Relaxed structures from a DFT study of Ru substituting for Ni at the coincidence interface of NiAl(110) with Ru(0001)

They can include metastable forms and reference structures, such as a clean host or a free molecule. Learned potentials proposed many of the starting structures, and made any amorphous part.

A periodic cell (Al56Ni55Ru61), relaxed in r2SCAN with the first 31 atoms held:
172
Lattice="0 8.0993 0 -11.4542 -4.0497 0 -1.27 0 22.9982" pbc="T T T"
Ru -9.828 -2.694 18.972
Ru -12.131 -1.323 18.952
Ru -7.493 -1.332 18.971
Ru -9.79 0.001 18.965
Ru -5.289 0.001 19.039
Ru -12.131 1.324 18.952
Ru -7.493 1.334 18.971
Ru -2.93 1.272 18.964
Ru -9.828 2.695 18.972
Ru -5.188 2.766 18.962
Ru -12.036 4.05 19.011
Ru -7.566 4.05 18.987
Ru -5.188 5.334 18.962
Ru -2.93 6.829 18.964
Ru -2.924 4.05 19.089
Al -11.429 -2.161 21.174
Al -8.602 -2.043 21.175
Ni -7.287 0.001 21.225
Ni -4.118 0.001 21.246
Ni -1.669 0.001 21.24
Al -5.777 1.871 21.181
Al -8.602 2.044 21.175
Al -11.429 2.162 21.174
Al -2.874 2.252 21.186
Ni -9.928 4.05 21.223
Ni -4.55 4.05 21.21
Ni -1.196 4.05 21.193
Al -2.874 5.849 21.186
Al -5.777 6.229 21.181
Ni -10.062 0.001 21.402
Ni -7.091 4.05 21.38
Ni -8.772 -2.046 0.233
Ni -5.892 -2.006 0.234
Al -4.449 0.001 0.215
Ni -8.773 2.048 0.235
Ni -5.894 2.008 0.234
Ni -3.034 2.035 0.204
Ni -0.179 2.037 0.2
Al -10.225 4.049 0.198
Al -1.607 4.051 0.216
Ni -3.032 6.067 0.208
Ni -0.18 6.065 0.207
Al -10.21 0.004 0.299
Al -7.332 0.001 0.277
Al -1.612 0 0.3
Al -7.322 4.051 0.259
Al -4.453 4.052 0.311
Ni -8.78 4.051 2.246
Al -10.202 -2.026 2.26
Al -7.333 -2.023 2.267
Ni -8.771 0.003 2.285
Ni -5.889 0.002 2.259
Ni -3.043 0.002 2.277
Ni -0.172 0.009 2.264
Al -10.211 2.03 2.273
Al -7.335 2.027 2.268
Al -4.466 2.024 2.265
Al -1.611 2.027 2.258
Ni -0.191 4.045 2.271
Ni -5.902 4.052 2.284
Ni -3.021 4.052 2.282
Al -4.463 6.079 2.267
Al -1.603 6.076 2.272
Ni -11.633 -2.025 4.276
Ni -8.765 -2.017 4.29
Al -10.206 0.004 4.296
Al -7.323 0.002 4.292
Al -4.481 0.001 4.296
Al -1.608 -0.002 4.294
Ni -11.633 2.026 4.337
Ni -8.764 2.023 4.294
Ni -5.904 2.034 4.297
Ni -3.044 2.022 4.295
Al -10.198 4.049 4.287
Al -7.346 4.052 4.288
Al -4.467 4.05 4.294
Al -1.609 4.052 4.298
Ni -5.902 6.069 4.295
Ni -3.046 6.075 4.302
Al -10.183 -2.021 6.302
Al -7.339 -2.022 6.321
Ni -11.65 -0.004 6.324
Ni -8.748 0.012 6.301
Ni -5.903 0 6.348
Ni -3.066 -0.013 6.306
Al -10.199 2.027 6.333
Al -7.332 2.025 6.328
Al -4.472 2.021 6.327
Al -1.631 2.021 6.306
Ni -8.773 4.043 6.316
Ni -5.906 4.05 6.299
Ni -11.618 4.056 6.321
Ni -3.042 4.056 6.321
Al -4.479 6.076 6.334
Al -1.615 6.074 6.337
Al -10.188 0.023 8.284
Al -1.626 -0.023 8.288
Al -7.343 4.045 8.302
Al -4.476 4.055 8.308
Ru -11.636 -2.022 8.374
Ni -8.77 -2.043 8.373
Al -7.352 0.006 8.362
Al -4.456 -0.004 8.383
Ni -11.636 2.022 8.398
Ni -8.779 2.042 8.378
Ni -5.885 2.003 8.363
Ni -3.046 2.045 8.384
Al -10.194 4.03 8.387
Al -1.627 4.071 8.393
Ni -5.929 6.098 8.363
Ni -3.038 6.058 8.391
Ni -5.919 4.05 10.187
Ni -8.885 0.011 10.274
Ni -2.884 -0.007 10.317
Al -10.159 -2.229 10.436
Al -7.32 -1.955 10.43
Ni -11.371 0.006 10.39
Ni -5.936 0.001 10.374
Al -4.511 1.939 10.43
Al -7.315 1.957 10.427
Al -10.175 2.222 10.421
Al -1.645 2.257 10.44
Ni -11.877 4.049 10.385
Ni -8.581 4.041 10.395
Ni -3.279 4.061 10.414
Al -1.629 5.86 10.421
Al -4.518 6.164 10.427
Ru -10.49 4.05 12.537
Ru -1.407 4.061 12.526
Ru -10.565 -1.271 12.647
Ru -5.946 -1.347 12.63
Ru -8.178 0.003 12.611
Ru -3.722 0.009 12.624
Ru -10.565 1.272 12.638
Ru -5.945 1.355 12.631
Ru -8.274 2.732 12.639
Ru -3.627 2.715 12.644
Ru -5.949 4.057 12.634
Ru -8.276 5.37 12.636
Ru -3.631 5.398 12.648
Ru -1.361 6.821 12.64
Ru -1.362 1.29 12.655
Ru -9.8 -2.692 14.738
Ru -12.09 -1.345 14.722
Ru -7.5 -1.35 14.743
Ru -9.764 0.004 14.729
Ru -2.919 1.346 14.727
Ru -12.09 1.355 14.718
Ru -7.499 1.355 14.746
Ru -9.8 2.699 14.74
Ru -5.203 2.714 14.73
Ru -7.498 4.053 14.719
Ru -5.202 5.393 14.733
Ru -2.919 6.763 14.724
Ru -5.228 0.004 14.754
Ru -12.062 4.051 14.783
Ru -2.923 4.053 14.776
Ru -3.705 0.002 16.839
Ru -10.534 4.051 16.845
Ru -1.392 4.053 16.817
Ru -5.963 -1.356 16.863
Ru -10.556 -1.337 16.876
Ru -8.253 0 16.878
Ru -10.557 1.34 16.875
Ru -1.385 1.345 16.884
Ru -5.961 1.358 16.864
Ru -8.265 2.703 16.864
Ru -3.668 2.699 16.878
Ru -5.991 4.05 16.886
Ru -8.265 5.398 16.867
Ru -3.667 5.404 16.879
Ru -1.385 6.756 16.883

A periodic cell (Al56Ni55Ru61), relaxed in r2SCAN with the first 31 atoms held:
172
Lattice="0 8.0993 0 -11.4542 -4.0497 0 -1.27 0 22.9982" pbc="T T T"
Ru -9.828 -2.694 18.972
Ru -12.131 -1.323 18.952
Ru -7.493 -1.332 18.971
Ru -9.79 0.001 18.965
Ru -5.289 0.001 19.039
Ru -12.131 1.324 18.952
Ru -7.493 1.334 18.971
Ru -2.93 1.272 18.964
Ru -9.828 2.695 18.972
Ru -5.188 2.766 18.962
Ru -12.036 4.05 19.011
Ru -7.566 4.05 18.987
Ru -5.188 5.334 18.962
Ru -2.93 6.829 18.964
Ru -2.924 4.05 19.089
Al -11.429 -2.161 21.174
Al -8.602 -2.043 21.175
Ni -7.287 0.001 21.225
Ni -4.118 0.001 21.246
Ni -1.669 0.001 21.24
Al -5.777 1.871 21.181
Al -8.602 2.044 21.175
Al -11.429 2.162 21.174
Al -2.874 2.252 21.186
Ni -9.928 4.05 21.223
Ni -4.55 4.05 21.21
Ni -1.196 4.05 21.193
Al -2.874 5.849 21.186
Al -5.777 6.229 21.181
Ni -10.062 0.001 21.402
Ni -7.091 4.05 21.38
Ni -8.77 -2.045 0.232
Ni -5.89 -2.003 0.237
Al -4.447 0.001 0.216
Ni -5.891 2.01 0.234
Ni -3.032 2.037 0.202
Ni -0.176 2.039 0.202
Ni -8.769 2.051 0.232
Al -10.223 4.051 0.198
Al -1.603 4.053 0.216
Ni -3.03 6.068 0.21
Ni -0.179 6.067 0.205
Al -10.208 0.005 0.3
Al -7.329 0.003 0.278
Al -1.609 0.002 0.3
Al -7.319 4.054 0.259
Al -4.452 4.056 0.311
Ni -8.773 4.056 2.243
Al -10.199 -2.023 2.26
Al -7.329 -2.019 2.269
Ni -8.763 0.006 2.285
Ni -5.882 0.005 2.261
Ni -3.041 0.013 2.273
Ni -0.17 0.006 2.269
Al -10.202 2.034 2.261
Al -7.33 2.031 2.268
Al -4.463 2.027 2.265
Al -1.6 2.031 2.257
Ni -3.019 4.048 2.273
Ni -5.895 4.057 2.285
Ni -0.188 4.057 2.277
Al -4.453 6.083 2.278
Al -1.61 6.079 2.272
Ni -11.622 -2.021 4.29
Ni -8.762 -2.013 4.292
Al -10.197 0.006 4.292
Al -7.319 0.008 4.295
Al -4.471 0.004 4.301
Al -1.602 0.003 4.295
Ni -11.62 2.03 4.297
Ni -8.764 2.026 4.292
Ni -5.901 2.039 4.295
Ni -3.032 2.03 4.28
Al -10.188 4.056 4.282
Al -7.344 4.056 4.286
Al -4.457 4.059 4.297
Al -1.602 4.058 4.296
Ni -5.903 6.075 4.299
Ni -3.031 6.083 4.343
Al -10.195 -2.021 6.324
Al -7.341 -2.014 6.327
Ni -11.623 0.014 6.31
Ni -8.759 0.007 6.304
Ni -5.904 -0.002 6.347
Ni -3.041 0.011 6.328
Al -10.187 2.033 6.332
Al -7.334 2.029 6.322
Al -4.483 2.032 6.304
Al -1.577 2.028 6.306
Ni -11.597 4.044 6.301
Ni -8.776 4.057 6.318
Ni -5.915 4.068 6.294
Ni -3.015 4.054 6.329
Al -4.467 6.085 6.335
Al -1.591 6.08 6.338
Al -10.194 0.013 8.289
Al -1.569 -0.015 8.291
Al -7.345 4.064 8.303
Al -4.481 4.078 8.305
Ni -11.615 -2.013 8.392
Ni -8.792 -2.032 8.371
Al -7.353 0.003 8.357
Al -4.46 -0.015 8.4
Ni -11.623 2.027 8.401
Ni -5.902 2.007 8.362
Ru -3.026 2.041 8.369
Ni -8.746 2.051 8.375
Al -10.201 4.052 8.379
Al -1.569 4.075 8.391
Ni -5.896 6.105 8.362
Ni -3.025 6.065 8.39
Ni -5.915 4.08 10.189
Ni -8.869 0.008 10.268
Ni -2.83 0.007 10.338
Al -10.159 -2.204 10.416
Al -7.321 -1.958 10.422
Ni -11.35 0.021 10.396
Ni -5.96 0 10.382
Al -4.514 1.936 10.447
Al -7.308 1.977 10.43
Al -10.151 2.219 10.417
Al -1.593 2.271 10.44
Ni -11.828 4.055 10.376
Ni -8.597 4.056 10.387
Ni -3.265 4.061 10.409
Al -1.614 5.861 10.421
Al -4.497 6.182 10.434
Ru -10.491 4.055 12.545
Ru -1.406 4.059 12.523
Ru -5.95 -1.352 12.629
Ru -10.569 -1.268 12.64
Ru -8.182 0.004 12.609
Ru -3.726 0.002 12.624
Ru -10.568 1.283 12.644
Ru -1.369 1.285 12.65
Ru -5.949 1.352 12.632
Ru -8.278 2.734 12.638
Ru -5.952 4.049 12.635
Ru -8.279 5.372 12.635
Ru -3.633 5.388 12.645
Ru -1.371 6.823 12.641
Ru -3.628 2.713 12.652
Ru -9.802 -2.69 14.737
Ru -12.093 -1.347 14.719
Ru -7.503 -1.349 14.743
Ru -9.767 0.004 14.729
Ru -2.922 1.343 14.728
Ru -12.092 1.354 14.722
Ru -7.502 1.356 14.747
Ru -9.804 2.698 14.739
Ru -5.205 2.712 14.732
Ru -7.501 4.055 14.718
Ru -5.206 5.392 14.731
Ru -2.921 6.762 14.726
Ru -5.231 0.001 14.755
Ru -12.064 4.051 14.78
Ru -2.924 4.052 14.777
Ru -3.706 0 16.839
Ru -10.536 4.051 16.845
Ru -1.393 4.052 16.817
Ru -5.964 -1.357 16.863
Ru -10.558 -1.338 16.874
Ru -8.255 0 16.878
Ru -10.558 1.339 16.875
Ru -1.386 1.344 16.884
Ru -5.963 1.357 16.864
Ru -8.266 2.703 16.865
Ru -3.669 2.697 16.88
Ru -5.992 4.049 16.887
Ru -8.266 5.398 16.867
Ru -3.669 5.404 16.878
Ru -1.387 6.756 16.882

A periodic cell (Al56Ni55Ru61), relaxed in r2SCAN with the first 31 atoms held:
172
Lattice="0 8.0993 0 -11.4542 -4.0497 0 -1.27 0 22.9982" pbc="T T T"
Ru -9.828 -2.694 18.972
Ru -12.131 -1.323 18.952
Ru -7.493 -1.332 18.971
Ru -9.79 0.001 18.965
Ru -5.289 0.001 19.039
Ru -12.131 1.324 18.952
Ru -7.493 1.334 18.971
Ru -2.93 1.272 18.964
Ru -9.828 2.695 18.972
Ru -5.188 2.766 18.962
Ru -12.036 4.05 19.011
Ru -7.566 4.05 18.987
Ru -5.188 5.334 18.962
Ru -2.93 6.829 18.964
Ru -2.924 4.05 19.089
Al -11.429 -2.161 21.174
Al -8.602 -2.043 21.175
Ni -7.287 0.001 21.225
Ni -4.118 0.001 21.246
Ni -1.669 0.001 21.24
Al -5.777 1.871 21.181
Al -8.602 2.044 21.175
Al -11.429 2.162 21.174
Al -2.874 2.252 21.186
Ni -9.928 4.05 21.223
Ni -4.55 4.05 21.21
Ni -1.196 4.05 21.193
Al -2.874 5.849 21.186
Al -5.777 6.229 21.181
Ni -10.062 0.001 21.402
Ni -7.091 4.05 21.38
Ni -8.773 -2.046 0.237
Ni -5.896 -2.003 0.237
Al -4.45 0.003 0.216
Ni -5.893 2.01 0.234
Ni -3.035 2.038 0.203
Ni -0.178 2.039 0.206
Ni -8.772 2.05 0.228
Al -10.226 4.053 0.198
Al -1.607 4.052 0.216
Ni -3.034 6.069 0.204
Ni -0.182 6.067 0.202
Al -10.21 0.003 0.299
Al -7.332 0.001 0.278
Al -1.613 0.005 0.3
Al -7.322 4.055 0.258
Al -4.455 4.054 0.311
Ni -8.779 4.049 2.236
Al -10.2 -2.022 2.274
Al -7.343 -2.019 2.28
Ni -8.77 0.014 2.282
Ni -5.894 0.006 2.262
Ni -3.048 0.008 2.277
Ni -0.171 0.008 2.27
Al -10.21 2.035 2.258
Al -7.332 2.032 2.266
Al -4.465 2.028 2.266
Al -1.609 2.033 2.259
Ni -5.906 4.058 2.284
Ni -3.024 4.056 2.279
Ni -0.19 4.057 2.276
Al -4.467 6.085 2.267
Al -1.612 6.081 2.258
Ni -11.642 -2.02 4.297
Ni -8.772 -2.01 4.338
Al -10.207 0.006 4.296
Al -7.329 0.007 4.298
Al -4.48 0.01 4.299
Al -1.613 0.008 4.29
Ni -11.64 2.034 4.289
Ni -8.772 2.03 4.272
Ni -5.901 2.041 4.295
Ni -3.04 2.031 4.298
Al -10.199 4.061 4.285
Al -7.35 4.062 4.289
Al -4.464 4.059 4.292
Al -1.614 4.058 4.294
Ni -5.899 6.079 4.299
Ni -3.042 6.087 4.298
Al -10.217 -2.016 6.333
Al -7.338 -2.012 6.329
Ni -11.665 -0.002 6.307
Ni -8.768 0.015 6.322
Ni -5.895 0 6.347
Ni -3.048 0.01 6.311
Al -10.23 2.033 6.3
Al -7.322 2.036 6.297
Al -4.471 2.031 6.328
Al -1.62 2.035 6.337
Ni -11.639 4.066 6.304
Ni -8.792 4.06 6.322
Ni -5.89 4.071 6.293
Ni -3.032 4.06 6.321
Al -4.462 6.09 6.332
Al -1.613 6.082 6.329
Al -10.236 -0.012 8.289
Al -1.613 0.015 8.292
Al -7.329 4.084 8.298
Al -4.466 4.064 8.307
Ni -11.643 -2.014 8.401
Ni -8.786 -2.032 8.377
Al -7.343 -0.014 8.374
Al -4.448 0.007 8.382
Ni -11.648 2.032 8.394
Ru -8.78 2.048 8.358
Ni -5.907 2.009 8.361
Ni -3.061 2.053 8.389
Al -10.246 4.077 8.386
Al -1.612 4.055 8.385
Ni -5.906 6.107 8.361
Ni -3.016 6.07 8.385
Ni -5.911 4.083 10.188
Ni -8.916 -0.001 10.29
Ni -2.89 0.009 10.312
Al -10.181 -2.216 10.421
Al -7.325 -1.941 10.431
Ni -11.4 0.004 10.388
Ni -5.916 0.001 10.38
Al -7.311 1.96 10.447
Al -4.519 1.956 10.429
Al -10.199 2.247 10.439
Al -1.642 2.246 10.419
Ni -11.889 4.071 10.389
Ni -8.588 4.062 10.387
Ni -3.26 4.056 10.406
Al -1.637 5.868 10.419
Al -4.504 6.165 10.424
Ru -10.493 4.056 12.538
Ru -1.405 4.056 12.53
Ru -5.943 -1.353 12.63
Ru -10.56 -1.267 12.639
Ru -8.177 0 12.616
Ru -3.721 0.004 12.621
Ru -10.561 1.275 12.645
Ru -5.945 1.35 12.632
Ru -1.362 1.292 12.647
Ru -8.275 2.734 12.645
Ru -3.625 2.711 12.644
Ru -5.949 4.047 12.634
Ru -8.274 5.365 12.635
Ru -3.628 5.392 12.645
Ru -1.359 6.818 12.645
Ru -9.799 -2.691 14.736
Ru -12.089 -1.347 14.718
Ru -7.498 -1.348 14.746
Ru -9.761 0.003 14.733
Ru -2.918 1.344 14.725
Ru -12.089 1.354 14.721
Ru -7.498 1.355 14.747
Ru -9.801 2.698 14.74
Ru -5.201 2.712 14.731
Ru -7.498 4.054 14.717
Ru -5.202 5.39 14.732
Ru -2.918 6.761 14.722
Ru -5.226 0 14.756
Ru -12.062 4.052 14.782
Ru -2.922 4.051 14.775
Ru -3.703 0.001 16.839
Ru -10.534 4.051 16.846
Ru -1.391 4.052 16.817
Ru -5.962 -1.358 16.863
Ru -10.556 -1.338 16.873
Ru -8.252 -0.001 16.88
Ru -10.556 1.339 16.876
Ru -1.384 1.345 16.884
Ru -5.96 1.358 16.864
Ru -8.264 2.703 16.866
Ru -3.667 2.698 16.879
Ru -5.99 4.049 16.886
Ru -8.264 5.398 16.867
Ru -3.667 5.403 16.879
Ru -1.385 6.757 16.882

A periodic cell (Al56Ni55Ru61), relaxed in r2SCAN with the first 31 atoms held:
172
Lattice="0 8.0993 0 -11.4542 -4.0497 0 -1.27 0 22.9982" pbc="T T T"
Ru -9.828 -2.694 18.972
Ru -12.131 -1.323 18.952
Ru -7.493 -1.332 18.971
Ru -9.79 0.001 18.965
Ru -5.289 0.001 19.039
Ru -12.131 1.324 18.952
Ru -7.493 1.334 18.971
Ru -2.93 1.272 18.964
Ru -9.828 2.695 18.972
Ru -5.188 2.766 18.962
Ru -12.036 4.05 19.011
Ru -7.566 4.05 18.987
Ru -5.188 5.334 18.962
Ru -2.93 6.829 18.964
Ru -2.924 4.05 19.089
Al -11.429 -2.161 21.174
Al -8.602 -2.043 21.175
Ni -7.287 0.001 21.225
Ni -4.118 0.001 21.246
Ni -1.669 0.001 21.24
Al -5.777 1.871 21.181
Al -8.602 2.044 21.175
Al -11.429 2.162 21.174
Al -2.874 2.252 21.186
Ni -9.928 4.05 21.223
Ni -4.55 4.05 21.21
Ni -1.196 4.05 21.193
Al -2.874 5.849 21.186
Al -5.777 6.229 21.181
Ni -10.062 0.001 21.402
Ni -7.091 4.05 21.38
Ni -8.77 -2.049 0.235
Ni -5.891 -2.007 0.24
Al -4.447 -0.003 0.215
Ni -8.77 2.044 0.231
Ni -5.892 2.004 0.23
Ni -3.032 2.033 0.203
Ni -0.177 2.033 0.202
Al -10.222 4.047 0.199
Al -1.605 4.047 0.216
Ni -3.033 6.063 0.207
Ni -0.179 6.062 0.202
Al -10.209 -0.002 0.299
Al -7.33 -0.005 0.277
Al -1.61 -0.003 0.3
Al -7.32 4.049 0.26
Al -4.453 4.049 0.312
Ni -8.771 4.045 2.246
Al -10.201 -2.035 2.261
Al -7.325 -2.031 2.28
Ni -8.764 -0.007 2.284
Ni -5.885 0.001 2.252
Ni -3.044 -0.007 2.277
Ni -0.168 -0.006 2.268
Al -10.203 2.023 2.259
Al -7.334 2.019 2.265
Al -4.458 2.016 2.263
Al -1.603 2.019 2.257
Ni -5.899 4.039 2.284
Ni -3.022 4.043 2.28
Ni -0.188 4.044 2.275
Al -4.466 6.071 2.279
Al -1.606 6.067 2.259
Ni -11.627 -2.038 4.293
Ni -8.773 -2.032 4.295
Al -10.204 -0.011 4.29
Al -7.322 -0.016 4.293
Al -4.472 -0.016 4.296
Al -1.6 -0.011 4.289
Ni -11.629 2.015 4.293
Ni -8.771 2.007 4.288
Ni -5.898 2.015 4.277
Ni -3.028 2.011 4.293
Al -10.193 4.038 4.284
Al -7.343 4.039 4.292
Al -4.459 4.04 4.298
Al -1.603 4.038 4.295
Ni -5.898 6.054 4.343
Ni -3.025 6.066 4.302
Al -10.21 -2.043 6.332
Al -7.343 -2.04 6.329
Ni -11.638 -0.016 6.311
Ni -8.778 -0.026 6.299
Ni -5.895 -0.026 6.338
Ni -3.024 -0.026 6.308
Al -10.201 2.013 6.326
Al -7.357 2.006 6.294
Al -4.44 2.006 6.299
Al -1.599 2.012 6.33
Ni -11.617 4.034 6.306
Ni -8.792 4.044 6.318
Ni -5.898 4.029 6.314
Ni -3.007 4.044 6.32
Al -4.453 6.061 6.335
Al -1.591 6.058 6.337
Al -10.21 -0.02 8.289
Al -1.587 -0.021 8.293
Ru -5.899 1.99 8.341
Al -7.358 4.058 8.311
Al -4.444 4.056 8.314
Ni -8.774 -2.055 8.374
Ni -11.654 -2.037 8.398
Al -7.376 -0.033 8.359
Al -4.415 -0.031 8.39
Ni -11.603 2.005 8.399
Ni -8.774 2.03 8.37
Ni -3.022 2.029 8.386
Al -10.216 4.042 8.38
Al -1.59 4.043 8.386
Ni -3.026 6.046 8.391
Ni -5.896 6.086 8.362
Ni -5.906 4.045 10.207
Ni -8.894 -0.033 10.277
Ni -2.837 -0.031 10.331
Al -10.176 -2.221 10.413
Al -7.312 -1.972 10.428
Ni -11.377 -0.003 10.388
Ni -5.941 -0.01 10.369
Al -7.332 1.944 10.445
Al -4.482 1.912 10.445
Al -10.159 2.207 10.416
Al -1.62 2.237 10.42
Ni -11.84 4.046 10.377
Ni -8.605 4.051 10.391
Ni -3.246 4.051 10.412
Al -1.608 5.851 10.417
Al -4.502 6.158 10.431
Ru -10.493 4.054 12.542
Ru -1.405 4.055 12.529
Ru -10.566 -1.269 12.637
Ru -5.946 -1.341 12.627
Ru -8.182 0.01 12.611
Ru -3.725 0.012 12.619
Ru -10.569 1.28 12.642
Ru -1.366 1.287 12.645
Ru -5.946 1.359 12.638
Ru -8.277 2.742 12.637
Ru -3.632 2.719 12.643
Ru -5.953 4.066 12.645
Ru -8.278 5.374 12.637
Ru -3.631 5.394 12.649
Ru -1.367 6.82 12.642
Ru -9.802 -2.69 14.738
Ru -12.092 -1.347 14.718
Ru -7.502 -1.347 14.741
Ru -9.765 0.006 14.729
Ru -2.921 1.347 14.725
Ru -12.093 1.355 14.719
Ru -7.501 1.359 14.746
Ru -9.804 2.698 14.739
Ru -5.204 2.717 14.733
Ru -7.502 4.058 14.72
Ru -5.203 5.395 14.737
Ru -2.921 6.764 14.725
Ru -5.23 0.006 14.753
Ru -12.063 4.053 14.78
Ru -2.923 4.054 14.778
Ru -3.706 0.003 16.838
Ru -10.535 4.052 16.844
Ru -1.392 4.053 16.818
Ru -5.964 -1.356 16.863
Ru -10.557 -1.337 16.874
Ru -8.254 0 16.879
Ru -10.558 1.34 16.876
Ru -1.386 1.345 16.883
Ru -5.962 1.359 16.864
Ru -8.266 2.704 16.865
Ru -3.668 2.7 16.88
Ru -5.992 4.051 16.888
Ru -8.266 5.399 16.866
Ru -3.667 5.405 16.88
Ru -1.386 6.758 16.882

A periodic cell (Al56Ni55Ru61), relaxed in r2SCAN with the first 31 atoms held:
172
Lattice="0 8.0993 0 -11.4542 -4.0497 0 -1.27 0 22.9982" pbc="T T T"
Ru -9.828 -2.694 18.972
Ru -12.131 -1.323 18.952
Ru -7.493 -1.332 18.971
Ru -9.79 0.001 18.965
Ru -5.289 0.001 19.039
Ru -12.131 1.324 18.952
Ru -7.493 1.334 18.971
Ru -2.93 1.272 18.964
Ru -9.828 2.695 18.972
Ru -5.188 2.766 18.962
Ru -12.036 4.05 19.011
Ru -7.566 4.05 18.987
Ru -5.188 5.334 18.962
Ru -2.93 6.829 18.964
Ru -2.924 4.05 19.089
Al -11.429 -2.161 21.174
Al -8.602 -2.043 21.175
Ni -7.287 0.001 21.225
Ni -4.118 0.001 21.246
Ni -1.669 0.001 21.24
Al -5.777 1.871 21.181
Al -8.602 2.044 21.175
Al -11.429 2.162 21.174
Al -2.874 2.252 21.186
Ni -9.928 4.05 21.223
Ni -4.55 4.05 21.21
Ni -1.196 4.05 21.193
Al -2.874 5.849 21.186
Al -5.777 6.229 21.181
Ni -10.062 0.001 21.402
Ni -7.091 4.05 21.38
Ni -8.775 -2.046 0.232
Ni -5.895 -2.004 0.235
Al -4.45 0.001 0.213
Ni -8.773 2.049 0.232
Ni -5.895 2.007 0.235
Ni -3.037 2.036 0.203
Ni -0.182 2.037 0.201
Al -10.226 4.05 0.197
Al -1.61 4.05 0.215
Ni -3.035 6.067 0.203
Ni -0.183 6.066 0.201
Al -10.213 0.003 0.297
Al -7.334 0.001 0.275
Al -1.614 0.003 0.298
Al -7.323 4.052 0.259
Al -4.457 4.052 0.312
Ni -5.893 0.002 2.249
Ni -8.781 4.052 2.244
Al -10.21 -2.026 2.259
Al -7.339 -2.024 2.267
Ni -8.775 0.003 2.28
Ni -3.049 0.003 2.273
Ni -0.176 0.003 2.265
Al -10.21 2.032 2.258
Al -7.339 2.028 2.268
Al -4.469 2.025 2.267
Al -1.613 2.029 2.257
Ni -5.906 4.053 2.288
Ni -3.029 4.052 2.281
Ni -0.196 4.053 2.272
Al -4.468 6.079 2.266
Al -1.613 6.076 2.257
Ni -11.639 -2.024 4.287
Ni -8.78 -2.02 4.287
Al -10.214 0.002 4.29
Al -7.338 0.001 4.286
Al -4.48 0.001 4.289
Al -1.612 0.002 4.287
Ni -11.639 2.027 4.287
Ni -8.78 2.022 4.287
Ni -5.911 2.03 4.291
Ni -3.043 2.025 4.294
Al -10.207 4.051 4.282
Al -7.353 4.051 4.294
Al -4.473 4.051 4.302
Al -1.612 4.051 4.294
Ni -5.911 6.071 4.29
Ni -3.042 6.077 4.294
Al -10.22 -2.026 6.32
Al -7.357 -2.025 6.309
Ni -11.65 0.001 6.316
Ni -8.785 0 6.305
Ni -5.914 0 6.311
Ni -3.044 0 6.305
Al -10.22 2.027 6.32
Al -7.358 2.026 6.309
Al -4.472 2.025 6.313
Al -1.61 2.026 6.323
Ni -11.634 4.05 6.31
Ni -8.812 4.05 6.313
Ni -5.916 4.049 6.331
Ni -3.02 4.05 6.319
Al -4.473 6.075 6.313
Al -1.61 6.074 6.323
Al -10.216 0.001 8.293
Al -7.373 0.001 8.319
Al -4.459 0.003 8.326
Al -1.62 0 8.295
Ni -5.92 2.033 8.32
Al -4.463 4.05 8.298
Al -7.38 4.052 8.29
Ni -5.918 6.069 8.32
Ni -11.649 -2.021 8.39
Ni -8.807 -2.049 8.356
Ni -11.647 2.024 8.391
Ni -8.807 2.052 8.356
Ni -3.029 2.055 8.364
Al -10.245 4.052 8.381
Al -1.597 4.052 8.386
Ni -3.032 6.047 8.363
Ni -5.934 4.053 10.161
Ni -8.857 0.004 10.265
Ni -2.975 0.004 10.282
Al -10.199 -2.218 10.41
Al -7.345 -1.994 10.407
Ni -11.363 0.004 10.393
Ru -5.926 0.004 10.354
Al -7.345 2.001 10.409
Al -4.511 2.002 10.409
Al -10.198 2.225 10.411
Al -1.637 2.237 10.415
Ni -11.933 4.053 10.397
Ni -8.62 4.053 10.381
Ni -3.25 4.052 10.398
Al -1.64 5.87 10.413
Al -4.511 6.104 10.41
Ru -10.492 4.054 12.523
Ru -1.398 4.055 12.518
Ru -10.557 -1.268 12.642
Ru -8.166 0.005 12.614
Ru -3.717 0.006 12.629
Ru -10.557 1.277 12.643
Ru -8.273 2.74 12.635
Ru -3.621 2.717 12.644
Ru -5.94 4.056 12.627
Ru -8.274 5.369 12.635
Ru -3.62 5.389 12.646
Ru -1.359 6.814 12.649
Ru -5.948 -1.352 12.664
Ru -1.36 1.293 12.652
Ru -5.948 1.359 12.667
Ru -9.796 -2.69 14.736
Ru -7.499 -1.351 14.744
Ru -12.085 -1.348 14.717
Ru -9.765 0.004 14.737
Ru -2.916 1.346 14.725
Ru -12.085 1.355 14.718
Ru -7.498 1.359 14.745
Ru -9.797 2.697 14.736
Ru -5.194 2.721 14.746
Ru -7.491 4.055 14.712
Ru -5.194 5.386 14.749
Ru -2.916 6.761 14.722
Ru -5.222 0.004 14.758
Ru -12.06 4.052 14.782
Ru -2.918 4.052 14.78
Ru -3.702 0.001 16.843
Ru -10.532 4.051 16.844
Ru -1.387 4.053 16.815
Ru -5.96 -1.357 16.867
Ru -10.554 -1.339 16.875
Ru -8.252 0 16.879
Ru -10.554 1.341 16.877
Ru -1.384 1.345 16.884
Ru -5.959 1.359 16.868
Ru -8.264 2.705 16.866
Ru -3.664 2.699 16.881
Ru -5.992 4.05 16.885
Ru -8.263 5.396 16.868
Ru -3.663 5.404 16.881
Ru -1.384 6.757 16.883
